DFT results

| formula | symmetry | system | theory | remark | ΔE_sub [eV] |
|---|---|---|---|---|---|
| MgYGe | I4/mmm | Sn substituting for Ge, 1 in 10 | PBEsol | - | 0.33 |
| Mg3Ga | No. 59 | substitutional Al on the Ga site, substituted fraction x = 1/8 | r²SCAN+D3(BJ)-ATM | - | 0.39 |
| HfMoGa6 | P4/mmm | Ti substituting for Hf, 1 in 4 | PET-OMat-S (machine-learned potential) | - | 0.00 |
| cubic perovskite SrSiO3 | - | substitutional Zr on the Sr site, substituted fraction x = 1/8 | r²SCAN-L | doubtful: it includes the strain energy of another functional's geometry | 4.25 |
| Ca3Al2P4 | C2/c | As substituting for P (6-fold site), 1 in 16 | MACE-MPA-0 (machine-learned potential) | - | 0.37 |
| MoRu4Ni3 | No. 25 | substitutional Co on the Ru site (next to 4 Mo, 4 Ni and 4 Ru), substituted fraction x = 1/16 | LDA | doubtful: it includes the strain energy of another functional's geometry | -0.02 |
| SrHfO3 | Cmcm | Y substituting for Sr (8-fold site), 1 in 8 | rev-vdW-DF2 | doubtful: it includes the strain energy of another functional's geometry | 1.64 |
| Al6C3N2 | R-3m | Bi substituting for Al (next to 3 C), 1 in 18 | PBEsol | - | 6.10 |
| MgY3Cu8 | No. 8 | substitutional Au on the Cu site (site 3 of 4), substituted fraction x = 1/24 | r2SCAN | - | -0.92 |
| SrLaRu2Ge2 | P4mm | Hf substituting for La, 1 in 4 | r²SCAN+SOC | doubtful: it includes the strain energy of another functional's geometry | 0.98 |
| La6Ir2PtNi | R3 | Pd substituting for Pt, 1 in 4 | SevenNet-l3i5 (machine-learned potential) | - | 0.86 |
| Mo2Ir5Pt | No. 38 | substitutional Ti on the Mo site (site 2 of 2), substituted fraction x = 1/8 | PET-OMAD-S (machine-learned potential) | - | -2.02 |
| La2Pt3InGa4 | No. 21 | substitutional Pb on the Ga site (site 1 of 3), substituted fraction x = 1/12 | r2SCAN | - | 1.15 |
| palmierite-type Ba3Nb2O8 | - | substitutional Bi on the Nb site, substituted fraction x = 1/4 | PET-MAD-S 1.6 (machine-learned potential) | - | 8.11 |
| Ti4NbAl5 | No. 8 | substitutional Cd on the Al site (next to 6 Al, 2 Nb and 4 Ti), substituted fraction x = 1/15 | PBEsol | - | 0.81 |
| ordered Zr0.75Ti0.25N | No. 139 | substitutional O on the N site (next to 1 Ti and 5 Zr), substituted fraction x = 1/16 | PBEsol | - | -1.48 |
| Nb2BGe | No. 194 | substitutional Si on the Ge site, substituted fraction x = 1/8 | AM05 | doubtful: it includes the strain energy of another functional's geometry | -0.10 |
| ordered CuIn0.75Al0.25Se2 | No. 1 | substitutional Ge on the In site (site 3 of 3), substituted fraction x = 1/6 | PBEsol+D3(BJ) | doubtful: it includes the strain energy of another functional's geometry | 1.23 |
| TaNi2Al5 | No. 139 | substitutional W on the Ta site, substituted fraction x = 1/5 | HSE06 | doubtful: it includes the strain energy of another functional's geometry | 1.32 |
| ZrWN2 | No. 187 | substitutional O on the N site (next to 2 W and 3 Zr), substituted fraction x = 1/16 | r2SCAN | - | -1.22 |
| Co2FeAl | No. 225 | substitutional W on the Al site, substituted fraction x = 1/8 | MACE-MPA-0 (machine-learned potential) | - | 1.97 |
| TbNiBC | P4/nmm | Co substituting for Ni, 1 in 8 | MACE-MPA-0 (machine-learned potential) | - | 0.28 |
| ferroelectric LiNbO3 | No. 161 | substitutional Ge on the Li site, substituted fraction x = 1/8 | PBEsol | - | 4.18 |
| Sr2MnPt3Si4 | No. 21 | substitutional Cu on the Pt site (4-fold site), substituted fraction x = 1/9 | vdW-DF2 | doubtful: it includes the strain energy of another functional's geometry | 1.40 |
| LaAu2ZnGa | I-4m2 | Ag substituting for Au, 1 in 10 | PET-OMat-S (machine-learned potential) | doubtful: it relaxed to a cell whose proportions differ from the given one's by over 8% | 0.82 |
| IrNiSi4 | No. 166 | substitutional Zn on the Si site (4-fold site), substituted fraction x = 1/16 | r2SCAN | - | 0.40 |
| In7GaTe4Se4 | Pm | P substituting for Te (site 1 of 4), 1 in 8 | HSE06+D3(BJ) | doubtful: it includes the strain energy of another functional's geometry | 1.42 |
| Sc3AlN2 | P63/mmc | O substituting for N, 1 in 16 | HSE06 | - | -2.22 |
| Ba5InGa2 | Fmmm | Sn substituting for Ga, 1 in 8 | SevenNet-l3i5 (machine-learned potential) | - | -0.78 |
| Pd3Ge4 | R-3m | Zn substituting for Pd (next to 7 Ge and 1 Pd), 1 in 12 | HSE06 | - | 1.43 |
| SnPt4S10 | No. 2 | substitutional In on the Pt site (site 2 of 2), substituted fraction x = 1/8 | HSE06 | doubtful: it includes the strain energy of another functional's geometry | 1.16 |
| WGe2 | I4/mmm | Ag substituting for W, 1 in 9 | r2SCAN | - | 2.20 |